At the WC level, the Ga(Si) defect in GdRu2Si2 (space group No. 139) (25% Ga-doped) shows a density of electronic states g(E) within roughly 0.4 eV on either side of the Fermi level of 0.576 states/eV per atom, a spin polarisation of the electronic states near the Fermi level of -5.50 %, a net spin magnetisation per cell of 14.4 Bohr magnetons and a largest on-site spin moment of 6.987 Bohr magnetons.

According to DFT-PBEsol, BaCoSi2 (space group No. 59) has a density of electronic states g(E) within roughly 0.4 eV on either side of the Fermi level of 0.542 states/eV per atom.

At the SCAN+rVV10 level, the Mn(Al) defect (site 1 of 2) in D022 vanadium trialuminide (16.7% Mn-doped) shows a density of electronic states g(E) within roughly 0.4 eV on either side of the Fermi level of 0.464 states/eV per atom, a spin polarisation of the electronic states near the Fermi level of -28.75 %, a net spin magnetisation per cell of 6.009 Bohr magnetons and a largest on-site spin moment of 3.631 Bohr magnetons.

At the DFT-PBEsol level, Sb substituting for Co in Ba2CoWO6 (space group Fm-3m) (1 in 4) shows a density of electronic states g(E) within roughly 0.4 eV on either side of the Fermi level of 0.257 states/eV per atom, a spin polarisation of the electronic states near the Fermi level of -86.63 %, a net spin magnetisation per cell of 7.602 Bohr magnetons and a largest on-site spin moment of 2.389 Bohr magnetons.